[PBEsol] rhombohedral MgSiN₂ (R3̄m, no. 166): volume = 8.4 Å³/atom
[r²SCAN+rVV10] monoclinic Te₂SO₃ (P2₁, no. 4): magnetic moment = 0.00 μB/atom
[r²SCAN with independent particles and HSE06's gap, at long wavelengths] monoclinic HfI₂Br (C2/m, no. 12), gap: HSE06, wavelength: 589, thickness: 500: long-wave refractive index by independent particles = 2.29, long-wave birefringence by independent particles = 0.341
[r2SCAN] Rb2HgSn (Cmcm), (100) surface: surface energy = 0.20 J/m2
[r2SCAN] monoclinic Sc₂MoN (P2₁/m, no. 11) (remark: the magnetic order is undecided): largest atomic moment = 0.19 μB, magnetisation = 0.00 T, size of the spin polarisation at Fermi level = 0.00 %, lead of parallel spins over the best other order = -2 meV per magnetic atom
[r²SCAN+U] orthorhombic NaFe₂SbO₆(010) slab (Pbcm, no. 57): surface energy = 1.07 J/m2
[r²SCAN+U] triclinic Ga₂GeO₅ (P1̄, no. 2): formation energy = -2.07 eV/atom
[r2SCAN] monoclinic NbMoSn₂ (P2/c, no. 13): magnetic moment = 0.00 μB/atom